- 2-atom antimony cluster on an unsupported MoS₂ monolayer with one out of 16 upper-layer S atoms missing, minimum-energy configuration found, non-reacted with the surface: PBEsol (remark: the same calculation in r2SCAN+rVV10 missed its lab check; each separated part has a vacancy of its own; the flat form isn't level) binding energy per atom relative to isolated adatoms (positive = bound) -0.94 eV, single-atom removal energy, referenced to an isolated adatom on the surface -1.88 eV
- gas-phase dissociative electron attachment e⁻ + HfCl(NMe2) → HfCl⁻ + NMe2: PBE0-D3(BJ)//ωB97X-D3(BJ) (remark: not checked against measurements; the spin-orbit correction may lower a closed shell slightly too much) thermochemical threshold at 0 K 3.49 eV
- the aqueous reaction H3PO4 + Te(GeH3)(GeH2OH) → P(O)(OH)2(OGeH2OH) + TeH(GeH3), undissociated molecules at 1 mol/L in pure water, no explicit solvent: ωB97M-V/C-PCM//B3LYP-D4 (remark: checked against only a few measurements) Δ_rG(25 °C) 14.0 kJ mol⁻¹
- dissociation of gaseous SbH₂(NCO) into SbH₂ and NCO: r2SCAN-D4//ωB97X-D3(BJ) (remark: not checked against measurements) bond dissociation energy at 0 K 3.05 eV
- HCOOH* → CHOH* + O* on ethylbenzene-precovered Mo(110) (1.7 molecules/nm²), 1.75 nm² cell, PhEt: ethylbenzene: rev-vdW-DF2 (remark: the search may have missed a lower arrangement of the layer) stretched O-C bond length in the TS geometry (bond breaking) 1.94 Å, rigid-slab imaginary frequency at the first-order saddle point, given as a positive number 337 cm⁻¹, net atomic Bader charges summed over the adsorbate in the transition state -1.22 e, ZPE correction to the forward barrier -0.05 eV
- BuSH adsorbed on β-Si3N4(0001) with 6.0 NH2 and 6.0 NH per nm², adsorbed as the whole molecule, 0.67 per square nanometre: ωB97M-V//r2SCAN+rVV10 (remark: not checked against measurements) adsorption energy (negative if bound) -0.55 eV
- rutile TiO2 with 2 Y for Ti and 1 O vacancy in 8 formula units, lowest arrangement found, (110) film clamped to the lattice of SnO2, space group Imm2, the ideal rutile cell's axes a ≤ b, single domain at 0 K and fixed strain: PBEsol (remark: the same calculation in r2SCAN+rVV10 missed its lab check; for one orientation of the dopants; undoped rutile TiO2 comes out much too soft) average static dielectric constant 52.5, static k value in the film thickness direction 14.3, static dielectric tensor component ε_aa 39.8, ε_b(0) 39.8, zero-frequency relative permittivity for E ∥ c 78.0
- the gas-phase oxidative addition Pt(CH3)2(cod) + Si2H6 → Pt(SiH3)2(CH3)2(cod), cod: 1,5-cyclooctadiene: ωB97M-V//ωB97X-D3(BJ) Eckart tunneling coefficient of the highest-lying transition state at 100 °C 1, Eckart tunneling coefficient of the highest-lying transition state at 200 °C 1, Eckart tunneling coefficient of the highest-lying transition state at 300 °C 1, Eckart tunneling coefficient of the highest-lying transition state at 400 °C 1
- amorphous mixed oxide of indium, gallium and zinc in the atomic proportions 1:1:4, Ga atom (bonded to 4 O at 1.81 to 1.87 Å), sample 1, generated by quenching, no defect introduced: r2SCAN with semicore states (remark: such values missed their lab check; a learned potential made the glass; the sign means little, as η is near 1) ⁷¹Ga QCC (C_Q) 13.8 MHz
- CH₃NH* → CH₂NH* + H* step on the Si-terminated RhSi(011) slab (MnP prototype, axes b < a < c): rev-vdW-DF2 (remark: not checked against measurements) Δ_rE for separately adsorbed species 0.65 eV
- adsorbed manganese cluster of 2 atoms on single-layer WS₂, minimum-energy configuration found, non-reacted with the surface: rev-vdW-DF2 (remark: the same calculation in r2SCAN+rVV10 missed its lab check; rests on an intact structure that is metastable against reacting with the surface; its magnetic state differs between methods) binding energy per atom relative to isolated adatoms (positive = bound) 0.43 eV, single-atom removal energy, referenced to an isolated adatom on the surface 0.85 eV, average binding energy per atom of the supported cluster, free-atom reference (positive = bound) 1.06 eV
- short-circuited NbN(111)/Hf₀.₅Zr₀.₅O₂(001)/NbN(111) capacitor with a polar Pca2_1 film and N-terminated electrodes, 8 cation planes thick, ordered alloy, rock-salt NbN strained to fit the film, abrupt single-domain model, polarization counted from cubic fluorite, at the interface that the polarization points away from: r2SCAN+rVV10 (remark: not checked against measurements; an electrode reconstructed; the film reconstructed here) areal density of contacts between oxygen in the film and niobium in the electrode 7.6 per nm², closest O(film)···Nb(electrode) contact 1.99 Å, mean interfacial bond length between film O and electrode Nb 2.10 Å, areal density of contacts between zirconium in the film and niobium in the electrode 6.3 per nm², closest Zr(film)···Nb(electrode) contact 3.18 Å, mean interfacial bond length between film Zr and electrode Nb 3.65 Å
- B4-type AlN with 25% of its cation sites occupied by Y, columnar dopant ordering along the c axis, unstrained Al₃₆Y₁₂N₄₈ supercell: PBEsol longitudinal acoustic velocity along c (open circuit) 8.62 km/s
- surface reaction Al(C₂H₅)₂* + Ta(CH₃)₃Cl₂* ⟶ Al(C₂H₅)₂Cl* + Ta(CH₃)₃Cl* on the Al-terminated Al₃Ta(110) slab: harmonic transition-state theory on r2SCAN+rVV10//rev-vdW-DF2 (remark: the same calculation in rev-vdW-DF2 missed its lab check on barriers) 300 °C reverse rate constant per site at unit coverages, log10(k/s⁻¹) -4.2
- one Cd atom on defect-free freestanding single-layer 1T-PtSe₂, adatom at its adsorption site, supercell with 48 sheet atoms: HSE06+rVV10 on r2SCAN+rVV10 geometries HOMO energy relative to the vacuum level on the atom's side -5.36 eV, energy of the lowest unoccupied state referenced to the atom-side vacuum level -3.91 eV
- (CH₃)₃CN(a) → CH₃C(CH₂)(CH₃)N(a) + H(a) on the Si-terminated (110) face of Mo₅Si₃: harmonic transition-state theory on r2SCAN+rVV10//rev-vdW-DF2 (remark: the same calculation in rev-vdW-DF2 missed its lab check on barriers; the barrier may be too low, as DFT didn't follow the whole path) 200 °C forward rate constant, log10(k/s⁻¹) -4.8, 300 °C forward rate constant, log10(k/s⁻¹) -1.9, 400 °C forward rate constant, log10(k/s⁻¹) 0.2, 300 °C reverse rate constant per site at unit coverages, log10(k/s⁻¹) -2.0
- Ru(0001), with a quarter layer of O in hcp hollows (2×2), N atom (bonded to N and O) of intact adsorbed N2O, coverage 0.99 per nm²: r2SCAN on r2SCAN+rVV10 geometries (remark: at best metastable, as a reacted form is lower) net Bader charge of the nitrogen atom in the ground state 0.05 e, Bader charge on core-ionised N, counting the hole's positive charge -0.40 e, increase in the adsorbate's Bader electron population with the core hole (an overestimate of the charge transfer) 0.98
- gaseous BF(OH)⁻, singlet, anion of: fluoro(hydroxo)boron: ωB97X-D3(BJ) harmonic vibrational frequency of mode 1 of 6 (ascending order) 500 cm⁻¹, harmonic vibrational frequency of mode 2 of 6 (ascending order) 561 cm⁻¹, harmonic vibrational frequency of mode 3 of 6 (ascending order) 900 cm⁻¹, harmonic vibrational frequency of mode 4 of 6 (ascending order) 1060 cm⁻¹, harmonic vibrational frequency of mode 5 of 6 (ascending order) 1093 cm⁻¹, harmonic vibrational frequency of mode 6 of 6 (ascending order) 3912 cm⁻¹
- Co6 cluster adsorbed on clean GaN(101̄0), no reaction with the surface: rev-vdW-DF2 (remark: the same calculation in r2SCAN+rVV10 missed its lab check; the flat form isn't level) energy of the heaped or upright form less the flat-lying form -0.10 eV
- polar orthorhombic (Pca21) Hf₀.₅Zr₀.₅O₂ with Sc on 6.25% of the cation sites and compensating vacancies on 1.56% of the O sites, coherently strained (001) film, 0% biaxial, disorder represented by one Hf₁₅Zr₁₅Sc₂O₆₃ quasirandom cell, single ferroelectric domain, 1-axis long, 3-axis parallel to the fluorite-referenced polarization: PBEsol (remark: not checked against measurements) stiffness tensor element c11 366 GPa, stiffness tensor element c22 377 GPa, stiffness tensor element c33 376 GPa, stiffness tensor element c23 128 GPa, stiffness tensor element c13 115 GPa, stiffness tensor element c12 147 GPa
- gas-phase reaction Sc(NH2)3 → Sc(NH2)2 + NH2: ωB97M-V//PBE0-D3(BJ) (remark: not checked against measurements) bond-breaking enthalpy at 298 K 429.4 kJ mol⁻¹, reaction Gibbs free energy at 298 K and 1 bar 380 kJ mol⁻¹, reaction Gibbs free energy at 500 K and 1 bar 347 kJ mol⁻¹, reaction Gibbs free energy at 700 K and 1 bar 315 kJ mol⁻¹
- gaseous C2F5CN, name: pentafluoropropionitrile: r2SCAN-D4//ωB97X-D3(BJ) (remark: not checked against measurements; DFT may falsely share the charge between the ion's pieces) adiabatic ionization energy (the cation is much stretched) 11.76 eV
- Cl-passivated Ge(001)-(2×1), reaction SiH3(g) + Cl* → SiH3Cl(g) (abstraction by a radical) at a surface Ge atom, in-plane supercell area 2.56 nm²: rev-vdW-DF2//r2SCAN+rVV10 (remark: not checked against measurements; an electron probably moves on adsorption; the surface has already gained unpaired spins) precursor-state adsorption energy before reaction (negative = bound) -1.01 eV
- CH₃OH* decomposition to CH₃* + OH* on an Al-terminated γ-TiAl(110) slab: harmonic transition-state theory on r2SCAN+rVV10//rev-vdW-DF2 (remark: the same calculation in rev-vdW-DF2 missed its lab check on barriers; the energy of spin polarization is rev-vdW-DF2's; the program warned about an electronic state; the slab's lower magnetic state isn't used) 200 °C forward rate constant, log10(k/s⁻¹) 1.5, 300 °C forward rate constant, log10(k/s⁻¹) 3.6, 400 °C forward rate constant, log10(k/s⁻¹) 5.2, 300 °C reverse rate constant per site at unit coverages, log10(k/s⁻¹) -7.6, reactive sticking coefficient at 300 °C (log10) -5.7